DFT results

According to r²SCAN on r²SCAN+rVV10 geometries, the adsorbed product of the step O-H* + SiH(NMe2)3 → O-SiH(NMe2)2* + HNMe2 on amorphous SiO2 with 4.1 OH per nm² (coverage 0.69 per nm²) (remark: one small patch, and a learned potential made the glass; the surface is metastable, as it has a lower form; the product may have lower forms) has a shift of the vacuum level by the adsorbate (relative to the adsorbate-free surface) of -0.39 eV.
According to B3LYP-D4/C-PCM, the fourth transition state in the aqueous oxidation of the Ge-Sn bond of GeF3-SnH3 (a cluster model of GeSn) by peracetic acid (3 further explicit waters, etchant at 1 mol/L, multistep oxidation; at this point: Sn-O forms and Sn-O breaks) has a Ge-Sn distance (bond to the leaving group) of 4.831 Å and a magnitude of the imaginary frequency of 51 cm-1.
According to BEEF-vdW on rescaled rev-vdW-DF2 geometries, the C_Co defect 3.0 Å beneath the Co/Si-terminated (100) surface of CoSi (C relaxes off the site) (remark: the same calculation in rev-vdW-DF2 missed its lab check on pure metals; metastable, as the impurity lies lower away from the site; reference state: run without spin, though it may be magnetic) has a segregation energy (from the like site 4.3 Å deep, negative if this site is favored) of -0.95 eV.
At the DFT-PBEsol level, randomly placed interstitial H atoms in Al (Fm-3m) (12.0 per 100 lattice sites) shows a density of states at the Fermi level of 0.38 states/(eV atom).
According to PBE0-D3(BJ)//ωB97X-D3(BJ), gaseous TaCl4(dmp) (name: tetrachloro(3-dimethylaminopropyl)tantalum) (remark: not checked against measurements; the ion is at best metastable) has an adiabatic ionization energy of 8.07 eV.
At the ωB97M-V/SMD//B3LYP-D4 with 12 explicit outer waters level, aqueous [Ge(C2O4)2(H2O)2] (octahedral, singlet, ligand bound by 4 carboxyl O; ligand, in any protonation state: oxalate) shows a total intrinsic atomic orbital charge on the outer waters of 0.30 e.
At the r²SCAN+rVV10//rev-vdW-DF2 level, NHN* dissociation to NH* + N* at the (211) surface of rhodium (remark: not checked against measurements; the slab's lower magnetic state isn't used) shows a reaction energy (each species adsorbed separately) of -0.98 eV.
According to HSE06-D3(BJ)//r²SCAN+rVV10 with a CCSD(T) cluster correction, the reaction Si2H6(g) → Si2H5* + H* (dissociative adsorption) at two bonded surface atoms (bare Ge and bare Ge) on otherwise H-covered Ge(110) (1.36 nm² cell) (remark: r2SCAN+rVV10 missed its lab check on barriers) has an activation barrier (from the adsorbed state) of 0.83 eV, a transition-state energy (relative to the separated reactants) of 0.31 eV, a reverse barrier of 2.14 eV and an overall barrier (largest rise from any state to a later one) of 0.83 eV.
At the binary-encounter-Bethe (BEB) theory on Hartree-Fock orbitals with an ωB97M-V threshold level, gaseous SiH2ClBr (name: bromochlorosilane) (remark: not checked against measurements) shows a peak total electron-impact ionization cross section of 10.7 Å² and an electron energy at the peak of the ionization cross section of 65 eV.
According to r²SCAN+rVV10//rev-vdW-DF2, loss of one H atom from adsorbed MoO(OH)Br2 to the surface, forming MoO2Br2* and H*, on Si-terminated MoSi2(112) in the tetragonal phase (remark: the same calculation in rev-vdW-DF2 missed its lab check; the surface itself rearranges; the saddle is mainly another motion than the bond's breaking; further bonds break past the saddle) has an activation barrier from the adsorbed reactant of 1.28 eV.
At the ωB97M-V//r²SCAN+rVV10 level, SiH3(NMe2) adsorbed on 4H-SiC(0001), with one OH on each top Si atom (coverage 1.02 per nm², intact) (remark: not checked against measurements; an idealized termination) shows an adsorption energy (negative if bound) of -0.57 eV.
At the PBE0-D3(BJ)/SMD//B3LYP-D4 level, F⁻ attack on a Si(GeH3)F2-GeH3 cluster representing SiGe with Si–Ge bond rupture in aqueous medium (3 further explicit waters, etchant at 1 mol/L, associative path) (remark: this method missed its lab check; no saddle was found, so a constrained structure stands in for it) shows a Gibbs energy of the first transition state relative to the separated reactants (Si-F forms, 25 °C) of 34.1 kJ/mol.
At the RPBE//rev-vdW-DF2 level, the reaction Al(dmap)(CH3)* → Al(dmap)* + CH3* on Ni(111) (dmap: 1-dimethylamino-2-propoxide) shows an activation barrier from the adsorbed reactant of 0.35 eV.
At the DFT-r2SCAN level, N trapped at a vacancy of Ni in nickel silicide NiSi (Pnma) (N next to 3 Si and 1 Ni) shows a shortest N-Si distance of 1.80 Å, a shortest N-Ni distance of 1.93 Å and a distance of N from the nearest ideal Ni site (a vacated one) of 1.02 Å.
At the transition-state theory on ωB97M-V//r²SCAN+rVV10 level, the reaction Si-H* + BuPO3H2 → Si-O2P(OH)Bu* + H2 (BuPO3H2 = butylphosphonic acid) on H/Si(100)-(2×1) at one H per dimer atom (1.18 nm² cell, gas at 10 Pa) (remark: r2SCAN+rVV10 missed its lab check on sticking probabilities) shows a log10 of the net rate per site in s⁻¹, ignoring competing reactions (150 °C) of -6.2, a log10 of the net rate per site in s⁻¹, ignoring competing reactions (250 °C) of -5.6, a log10 of the net rate per site in s⁻¹, ignoring competing reactions (350 °C) of -5.1 and a log10 of the net rate per site in s⁻¹, ignoring competing reactions (450 °C) of -4.8.
According to r²SCAN+rVV10, the reaction B-O + HCl → B-Cl + H-O of one molecule with one B-O bond in BPSG (Si28B6P4O75 model, Si:B:P = 14:3:2) (at one 1.37 Å bond picked for a low transition state, with the attacked B bonded to 3 O, and the leaving O to 1 B and 1 Si at an angle of 118° to the bond) (remark: this method missed its lab check on reaction energies; the glass is a bond-switching model; the attacked bond doesn't fully break) has a free energy of reaction (each gas at 1 bar, 25 °C) of 0.95 eV, a free energy of reaction (each gas at 1 bar, 400 °C) of 1.53 eV and a free energy of reaction (each gas at 1 bar, 900 °C) of 2.27 eV.
At the DFT-HSE06 level, Na and In co-doped wurtzite ZnO (8.33% and 8.33% of cation sites, respectively) (stress-free, one quasi-random Zn40Na4In4O48 cell) (remark: the same calculation in r2SCAN+rVV10 missed its lab check) shows an optical permittivity perpendicular to c of 3.70 and an optical permittivity along c of 3.75.
At the DFT-PBEsol level, A7 P (r2SCAN structure) (remark: without dispersion, so weakly bound layers or chains may lie too far apart) shows a mean Fermi velocity of 7.07 ×10⁵ m/s.
At the LAK on r²SCAN geometries level, an O atom (bonded to 3 In and 1 Zn; 3.28 Å from the defect) at an O vacancy holding two H (charge +2; as one H on metal and a hydroxyl; the missing O was bonded to 4 In; nearest metals In at 2.1 Å, In at 2.3 Å, In at 2.6 Å, In at 2.6 Å and In at 3.3 Å) in a-InGaZnO (In:Ga:Zn = 4:2:3) (remark: such values missed their lab check; a learned potential made the glass) shows a quadrupole coupling C_Q of ¹⁷O of -2.71 MHz.
At the RPBE//rev-vdW-DF2 level, MoCl5* dissociation to MoCl4* + Cl* on NH/Mo(110) with 10.7 NH species/nm² (1.12 nm² cell) (remark: the barrier may be too high, as the path starts above the reactants' lowest state; the layer rearranges into a higher form than its reference, and a lower one may exist; the clean surface's value is doubtful) shows an energy of the transition state less that on the clean surface, both relative to the gas of 5.28 eV.
At the B2GP-PLYP-D3(BJ)//ωB97X-D3(BJ) level, the gas-phase ion-pair formation e⁻ + GeH3(NEtMe) → GeH3⁻ + NEtMe⁺ (rearranged) + e⁻ (remark: not checked against measurements) shows a thermochemical threshold energy at 0 K of 6.68 eV.
At the DFT-r2SCAN level, an H atom (neighbours Ga at 1.83 Å (which has 5 O), In at 1.88 Å (4 O); nearest O at 2.54 and 2.57 Å) at interstitial H (charge -1; as H on metal; nearest metals Ga at 1.8 Å, In at 1.9 Å, Ga at 2.7 Å, Zn at 3.0 Å and In at 3.1 Å) in InGaZnO4 in the amorphous state (remark: such values missed their lab check, which had only other elements; a learned potential made the glass; usually not the lowest form at this charge) shows a quadrupole coupling C_Q of ²H of 0.055 MHz and a field-gradient asymmetry η of 0.29.
At the DFT-r2SCAN level, an O atom (bonded to 1 In and 2 Ga; 2.29 Å from the defect) at interstitial H (charge -1; as H on metal; nearest metals In at 1.8 Å, In at 1.9 Å, Ga at 2.8 Å, Ga at 3.0 Å and Ga at 3.7 Å) in amorphous InGaO_x (In/Ga = 3/1) (remark: such values missed their lab check; a learned potential made the glass; usually not the lowest form at this charge) shows a quadrupole coupling C_Q of ¹⁷O of -5.65 MHz and a field-gradient asymmetry η of 0.59.
According to DFT-r2SCAN, an O atom (bonded to 2 In and 1 Ga; 3.67 Å from the defect) at interstitial H (charge +1; as a hydroxyl; nearest metals Zn at 2.4 Å, In at 2.5 Å, In at 2.8 Å, In at 3.0 Å and In at 3.1 Å) in a-InGaZnO (In:Ga:Zn = 5:1:3) (remark: such values missed their lab check; a learned potential made the glass) has a quadrupole coupling C_Q of ¹⁷O of 5.42 MHz and a field-gradient asymmetry η of 0.36.
At the CCSD(T)//ωB97X-D3(BJ) level, Se–I bond cleavage on electron attachment to gas-phase SeI giving I⁻ and neutral Se (remark: not checked against measurements) shows a thermochemical threshold energy at 0 K of -1.06 eV.
According to DFT-HSE06, the O2 interstitial in amorphous Ga-Zn oxide with a cation ratio of Ga:Zn = 1:2 (at a site beside a void where it rests at charge 0 as a triplet O2 molecule, with O bonded to no metal, and O bonded to Zn at 2.48 Å) (remark: a learned potential made the glass; not checked against measurements, and a related check on crystals missed; one site in one model; includes a lasting rearrangement of the glass) has a transition level below conduction band (0/-2) of 0.71 eV, a transition level below conduction band (0/-1) of 0.73 eV and a transition level below conduction band (-1/-2) of 0.68 eV.
At the r²SCAN+rVV10//rev-vdW-DF2 level, the reaction CH3NH2* → CH3NH* + H* on Al/Ir-terminated IrAl(110) (remark: the same calculation in rev-vdW-DF2 missed its lab check) shows an activation barrier from the adsorbed reactant of 1.20 eV and an energy of the transition state relative to the gas-phase reactant of -0.12 eV.
At the B2GP-PLYP-D3(BJ)//ωB97X-D3(BJ) level, the gas-phase dissociative ionization e⁻ + SiMe3(NiPr2) → SiMe3 + NiPr2⁺ (rearranged) + 2 e⁻ (remark: not checked against measurements) shows a thermochemical threshold energy at 0 K of 8.97 eV.
According to r²SCAN+rVV10//rev-vdW-DF2, the surface step CHCHCHCC* + O* → CCHCHCC* + OH* on the (10-11) face of ruthenium (remark: the same calculation in rev-vdW-DF2 missed its lab check) has an activation barrier from the separately adsorbed reactants of 1.25 eV.
According to DFT-HSE06, orthorhombic Pca2_1 ZrO2 with Y and Ga on 3.12% and 3.12% of the cation sites and compensating V_O on 1.56% of the O sites (stress-free, one quasi-random Zr30YGaO63 cell) has a mean static permittivity (at fixed strain) of 25.6, a static permittivity along the long axis a (at fixed strain) of 21.1, a static permittivity along b (at fixed strain) of 26.5 and a static permittivity along the polar axis c (at fixed strain) of 29.2.
According to ωB97M-V//r²SCAN+rVV10, the ligand transfer F* + SiHCl(CH3)2 → Cl* + SiHF(CH3)2, which hands Cl to a top Hf atom (originally bonded to 5 F and 3 O) on fluorinated monoclinic HfO2(-111), with 18.3 F per nm² (1.31 nm² cell) (remark: not checked against measurements; includes a rearrangement after desorption; the ligand ends on another atom; the starting site has a lower form; the surface is metastable, as it has a lower form) has a desorption energy of the gaseous product of -0.41 eV.
According to r²SCAN+rVV10//rev-vdW-DF2, surface decomposition of AlClI3* to AlClI2* + I* on the Al termination of Al3Ti(110) (remark: the same calculation in rev-vdW-DF2 missed its lab check; a bond is so stretched that an adsorbate may be little more than its pieces; further bonds break past the saddle) has an activation barrier from the adsorbed reactant of 0.02 eV.